Computed values

B3LYP-D4/C-PCM gives intermediate 2 of Si(NH2)3-NHSi(OH)3 + H2O (Si–N scission, H3PO4-assisted, aqueous, silicon nitride cluster model) (3 further explicit waters, etchant at 1 mol/L, associative path; at this point: adduct) a Si-N distance (bond to the leaving group) of 1.726 Å, a Si-O distance (new bond) of 1.736 Å and an angle between the new bond and the bond to the leaving group of 91 degrees.
B3LYP-D4/C-PCM predicts that the third transition state in the aqueous cleavage of the Si-N bond of Si(NHSiH3)2F-NHSiH3 (a cluster model of silicon nitride) by F⁻ (3 further explicit waters, etchant at 1 mol/L, associative path; at this point: Si-F forms) has a Si-N distance (bond to the leaving group) of 1.768 Å, a magnitude of the imaginary frequency of 144 cm-1, a Si-F distance (forming bond) of 2.286 Å and an angle between the forming bond and the bond to the leaving group of 166 degrees.
B3LYP-D4/C-PCM predicts that the third transition state in the aqueous cleavage of the Si-N bond of Si(OH)3-NHSiH3 (a cluster model of silicon nitride) by water (helped by acetic acid) (3 further explicit waters, etchant at 1 mol/L, associative path; at this point: Si-N breaks) has a Si-N distance (bond to the leaving group) of 2.364 Å and a magnitude of the imaginary frequency of 175 cm-1.
B3LYP-D4/C-PCM predicts that the third transition state in the aqueous cleavage of the Si-N bond of Si(NHSiH3)3-NH2 (a cluster model of silicon nitride) by water (helped by acetic acid) (3 further explicit waters, etchant at 1 mol/L, associative path; at this point: Si-N breaks) has a Si-N distance (bond to the leaving group) of 2.512 Å and a magnitude of the imaginary frequency of 103 cm-1.
B3LYP-D4/C-PCM gives the fourth intermediate in the aqueous cleavage of the Si-N bond of Si(NH2)2F-NHSiH3 (a cluster model of silicon nitride) by NH3 (3 further explicit waters, etchant at 1 mol/L, associative path; at this point: adduct) a Si-N distance (bond to the leaving group) of 1.956 Å, a Si-O distance (new bond) of 1.727 Å and an angle between the new bond and the bond to the leaving group of 92 degrees.
B3LYP-D4/C-PCM predicts that the second transition state of the Si-N bond-breaking wet-etch reaction between aqueous NH3 and Si(NHSiH3)2(OH)-NHSiH3 (SiN_x cluster model) (3 further explicit waters, etchant at 1 mol/L, associative path; at this point: Si-N breaks) has a Si-N distance (bond to the leaving group) of 2.361 Å and a magnitude of the imaginary frequency of 128 cm-1.
ωB97X-D3(BJ) gives the reactant complex of the gas-phase reaction Si(CH3)2(N(CH3)2)2 + Si(OH)(OSiH3)3 → Si(OH)(CH3)2(N(CH3)2) + Si(OSiH3)3(N(CH3)2) (singlet; second reactant: a molecular model of a lone silanol; surface modeled: silica) a Si-N distance (bond that the reaction breaks) of 1.77 Å, a Si-N Mayer bond order (bond that the reaction breaks) of 0.91, a Si-O distance (bond that the reaction breaks) of 1.61 Å, a Si-O Mayer bond order (bond that the reaction breaks) of 1.32, a Si-O distance (bond that the reaction forms) of 3.55 Å and a Si-O Mayer bond order (bond that the reaction forms) of 0.04.
B3LYP-D4/C-PCM gives the fifth transition state in the aqueous cleavage of the Si-N bond of SiH2(NH2)-NHSiH3 (a cluster model of hydrogen-rich nitride or polysilazane) by F⁻ (3 further explicit waters, etchant at 1 mol/L, associative path; at this point: Si-N breaks) a Si-N distance (bond to the leaving group) of 2.449 Å and a magnitude of the imaginary frequency of 90 cm-1.
ωB97X-D3(BJ) predicts that the transition state of the gas-phase ligand exchange SiH3N(CH3)2 + AlH3 → SiH4 + AlH2(N(CH3)2) (singlet path) has a Si-N distance (breaking bond) of 2.05 Å, a Si-N Mayer bond order (breaking bond) of 0.52, a Al-H distance (breaking bond) of 1.76 Å, a Al-H Mayer bond order (breaking bond) of 0.39, a Si-H distance (forming bond) of 1.64 Å and a Si-H Mayer bond order (forming bond) of 0.55.
B3LYP-D4/C-PCM predicts that the third transition state in the aqueous cleavage of the Si-N bond of Si(NHSiH3)2(OH)-NHSiH3 (a cluster model of silicon nitride) by water (helped by H2PO4⁻) (3 further explicit waters, etchant at 1 mol/L, associative path; at this point: Si-N breaks) has a Si-N distance (bond to the leaving group) of 2.329 Å and a magnitude of the imaginary frequency of 98 cm-1.
B3LYP-D4/C-PCM gives the first transition state in the aqueous cleavage of the Si-N bond of Si(NHSiH3)(NH2)2-NHSiH3 (a cluster model of silicon nitride) by F⁻ (3 further explicit waters, etchant at 1 mol/L, associative path; at this point: Si-F forms) a Si-N distance (bond to the leaving group) of 1.779 Å, a magnitude of the imaginary frequency of 124 cm-1, a Si-F distance (forming bond) of 2.215 Å and an angle between the forming bond and the bond to the leaving group of 179 degrees.
B3LYP-D4/C-PCM predicts that the fourth intermediate in the aqueous cleavage of the Si-N bond of Si(NHSiH3)2(NH2)-NH2 (a cluster model of silicon nitride) by water (helped by H3PO4) (3 further explicit waters, etchant at 1 mol/L, associative path; at this point: adduct) has a Si-N distance (bond to the leaving group) of 1.979 Å.
ωB97X-D3(BJ) predicts that the reactant complex of the gas-phase reaction Si(CH3)2(N(CH3)2)2 + cyclo[NHSiH2NHSiH2] → Si(CH3)2(N(CH3)2)(cyclo[NSiH2NHSiH2]) + HN(CH3)2 (singlet; second reactant: a molecular model of a silazane ring of two Si; surface modeled: silicon nitride) has a Si-N distance (bond that the reaction breaks) of 1.73 Å, a Si-N Mayer bond order (bond that the reaction breaks) of 1.06, a H-N distance (bond that the reaction breaks) of 1.00 Å, a H-N Mayer bond order (bond that the reaction breaks) of 0.93, a Si-N distance (bond that the reaction forms) of 3.32 Å and a Si-N Mayer bond order (bond that the reaction forms) of 0.04.
ωB97X-D3(BJ) predicts that the transition state of the gas-phase reaction Si(CH3)3(NHSi(CH3)3) + Si(OH)(OSiH3)3 → Si(OH)(CH3)3 + Si(CH3)3(NHSi(OSiH3)3) (singlet path; second reactant: a molecular model of a lone silanol; surface modeled: silica) has a Si-N distance (breaking bond) of 2.05 Å, a Si-N Mayer bond order (breaking bond) of 0.59, a Si-O distance (breaking bond) of 1.91 Å, a Si-O Mayer bond order (breaking bond) of 0.66, a Si-O distance (forming bond) of 1.89 Å and a Si-O Mayer bond order (forming bond) of 0.68.
B3LYP-D4/C-PCM predicts that aqueous Si(SiH3)2(NH2)-NHSiH3 (before any attack on the bond shown by the dash) has a Si-N distance (bond to the leaving group) of 1.744 Å.
B3LYP-D4/C-PCM gives the third intermediate in the aqueous cleavage of the Si-N bond of Si(NHSiH3)2F-NHSiH3 (a cluster model of silicon nitride) by H2O2 (keeping its O-O bond) (3 further explicit waters, etchant at 1 mol/L, associative path; at this point: adduct) a Si-N distance (bond to the leaving group) of 1.888 Å, a Si-O distance (new bond) of 1.796 Å and an angle between the new bond and the bond to the leaving group of 88 degrees.
B3LYP-D4/C-PCM predicts that the fifth intermediate in the aqueous cleavage of the Si-N bond of SiF3-NHSiH3 (a cluster model of silicon nitride) by NH2O⁻ (3 further explicit waters, etchant at 1 mol/L, associative path; at this point: adduct) has a Si-N distance (bond to the leaving group) of 2.003 Å.
ωB97X-D3(BJ) gives the reactant complex of the gas-phase reaction Si(CH3)2(N(CH3)2)2 + HOSiH2OSiH2OH → Si(CH3)2(N(CH3)2)(OSiH2OSiH2OH) + HN(CH3)2 (singlet; second reactant: a molecular model of a pair of neighbouring silanols; surface modeled: silica) a Si-N distance (bond that the reaction breaks) of 1.75 Å, a Si-N Mayer bond order (bond that the reaction breaks) of 0.97, a H-O distance (bond that the reaction breaks) of 0.99 Å, a H-O Mayer bond order (bond that the reaction breaks) of 0.86, a Si-O distance (bond that the reaction forms) of 3.84 Å and a Si-O Mayer bond order (bond that the reaction forms) of 0.00.
B3LYP-D4/C-PCM predicts that the first transition state in the aqueous cleavage of the Si-N bond of Si(OH)2-NH in the ring Si(OH)2NH(SiH2NH) (a cluster model of silicon nitride) by OH⁻ (3 further explicit waters, etchant at 1 mol/L, associative path; at this point: Si-O forms) has a Si-N distance (bond to the leaving group) of 1.753 Å, a magnitude of the imaginary frequency of 134 cm-1, a Si-O distance (forming bond) of 2.585 Å and an angle between the forming bond and the bond to the leaving group of 82 degrees.
B3LYP-D4/C-PCM predicts that the third intermediate in the aqueous cleavage of the Si-N bond of Si(NH2)3-NHSiH3 (a cluster model of silicon nitride) by water (helped by H2SO4) (3 further explicit waters, etchant at 1 mol/L, its parts already together, associative path; at this point: adduct) has a Si-N distance (bond to the leaving group) of 1.710 Å, a Si-O distance (new bond) of 1.639 Å and an angle between the new bond and the bond to the leaving group of 125 degrees.
B3LYP-D4/C-PCM predicts that the third transition state in the aqueous cleavage of the Si-N bond of Si(OSiH3)3-NHSiH3 (a cluster model of silicon oxynitride) by F⁻ (3 further explicit waters, etchant at 1 mol/L, associative path; at this point: Si-F forms) has a Si-N distance (bond to the leaving group) of 2.005 Å, a magnitude of the imaginary frequency of 110 cm-1, a Si-F distance (forming bond) of 2.561 Å and an angle between the forming bond and the bond to the leaving group of 76 degrees.
B3LYP-D4/C-PCM predicts that the first transition state in the aqueous cleavage of the Si-N bond of Si(OH)2-NH in the ring Si(OH)2NH(SiH2NH)3 (a cluster model of silicon nitride) by HF2⁻ (3 further explicit waters, etchant at 1 mol/L, associative path; at this point: Si-F forms) has a Si-N distance (bond to the leaving group) of 1.716 Å, a magnitude of the imaginary frequency of 53 cm-1, a Si-F distance (forming bond) of 2.303 Å and an angle between the forming bond and the bond to the leaving group of 77 degrees.
ωB97X-D3(BJ) gives the product complex of the gas-phase reaction Si(CH3)3(NHSi(CH3)3) + HOSiH2OSiH2OH → Si(CH3)3(OSiH2OSiH2OH) + Si(CH3)3(NH2) (singlet; second reactant: a molecular model of a pair of neighbouring silanols; surface modeled: silica) a Si-N distance (bond that the reaction breaks) of 4.20 Å, a Si-N Mayer bond order (bond that the reaction breaks) of 0.00, a H-O distance (bond that the reaction breaks) of 2.20 Å, a H-O Mayer bond order (bond that the reaction breaks) of 0.03, a Si-O distance (bond that the reaction forms) of 1.66 Å and a Si-O Mayer bond order (bond that the reaction forms) of 1.02.
B3LYP-D4/C-PCM predicts that the intermediate for Si-N bond breaking in wet etching of SiCN by aqueous HF2⁻ (cluster model Si(NH2)3-N(CH3)2) (3 further explicit waters, etchant at 1 mol/L, associative path; at this point: adduct) has a Si-N distance (bond to the leaving group) of 2.073 Å, a Si-F distance (new bond) of 1.732 Å and an angle between the new bond and the bond to the leaving group of 177 degrees.